Computed values

HSE06 hybrid DFT run on F3O3TeTl (No. 146) finished: calculated least direct gap = 2.43 eV
r2SCAN meta-GGA run on silver cobalt chromium oxide (Ag2CoCrO4) (No. 164) finished: calculated least direct gap = 1.32 eV
HSE06 hybrid DFT run on zinc beryllium chromium nitride (Zn2BeCrN4) (No. 82) finished: calculated least direct gap = 2.53 eV
HSE06 hybrid DFT run on cesium thallium hafnium fluoride (CsTlHfF6) (No. 147) finished: calculated least direct gap = 7.01 eV
HSE06 hybrid DFT run on Ba2Br4ClCs (No. 140) finished: calculated least direct gap = 5.57 eV
r²SCAN+U run on rubidium cobalt palladium fluoride (Rb2CoPdF6) (No. 123) finished: calculated least direct gap = 1.90 eV
r2SCAN meta-GGA run on As4Cs2O7 (No. 5) finished: calculated least direct gap = 4.00 eV
HSE06 hybrid DFT run on lithium manganese arsenide (LiMnAs) (No. 129) finished: calculated least direct gap = 1.94 eV
HSE06 hybrid DFT run on Cd3I5NaSe (No. 8) finished: calculated least direct gap = 2.94 eV, density = 4.26 g/cm³, energy above competing phases = 39 meV/atom
r²SCAN+U run on rubidium iron chloride (RbFeCl3) (No. 15) finished: calculated least direct gap = 2.85 eV
HSEsol run on Mg2SSe (No. 122) finished: calculated least direct gap = 3.89 eV, density = 2.75 g/cm³, energy above competing phases = 51 meV/atom
r²SCAN+rVV10 run on Cs2MnFeCl6 (C2/m) finished: calculated least direct gap = 1.08 eV
r2SCAN meta-GGA run on RbK4IO6 (Cm) finished: calculated least direct gap = 2.41 eV
r²SCANh run on yttrium gallium oxide (YGaO2) (No. 160) finished: calculated least direct gap = 3.00 eV, density = 4.63 g/cm³, energy above competing phases = 488 meV/atom
HSE06 hybrid DFT run on PdZr2O5 (Cmmm) finished: calculated least direct gap = 2.35 eV
HSEsol run on KSnP (P63mc) finished: calculated least direct gap = 1.55 eV, density = 3.64 g/cm³, energy above competing phases = -60 meV/atom
HSEsol run on sodium lithium chloride (NaLi3Cl4) (No. 121) finished: calculated least direct gap = 6.83 eV, density = 1.75 g/cm³
r²SCAN+rVV10 run on LiOH·H2O (No. 6) finished: calculated least direct gap = 5.52 eV
HSE06 hybrid DFT run on BPS3 (P213) finished: calculated least direct gap = 3.70 eV
HSE06 hybrid DFT run on rubidium indium oxide (RbInO2) (No. 122) finished: calculated least direct gap = 3.16 eV
r²SCAN+rVV10 run on UO2(O2)·4H2O (C2/c) finished: calculated least direct gap = 2.54 eV
r2SCAN meta-GGA run on F6KNaSi (No. 33) finished: calculated least direct gap = 8.14 eV
r²SCAN+U run on lithium zinc fluoride (Li2ZnF4) (No. 65), treated as non-magnetic finished: calculated least direct gap = 5.98 eV
HSE06 hybrid DFT run on actinium bismuth iron oxide (AcBiFe2O6) (No. 8) finished: calculated least direct gap = 3.50 eV
r²SCAN+rVV10 run on K2Co2Te2Cl (Cmmm) finished: calculated least direct gap = 0.70 eV
r²SCANh run on radium titanium oxide (RaTiO3) (No. 28) finished: calculated least direct gap = 5.10 eV, density = 6.50 g/cm³
r²SCAN+rVV10 run on sodium silver gadolinium bromide (Na2AgGdBr6) (No. 5) finished: calculated least direct gap = 2.56 eV
HSE06 hybrid DFT run on ThTeI2 (Pnma) finished: calculated least direct gap = 1.65 eV
HSE06 hybrid DFT run on ClF5Na4 (No. 166) finished: calculated least direct gap = 3.91 eV
r2SCAN meta-GGA run on CsF6Sb (No. 148) finished: calculated least direct gap = 6.44 eV
HSE06 hybrid DFT run on KBe2F5 (I-42m) finished: calculated least direct gap = 9.41 eV
r2SCAN meta-GGA run on K2Cu2Cd(CN)6 (C2/m) finished: calculated least direct gap = 3.00 eV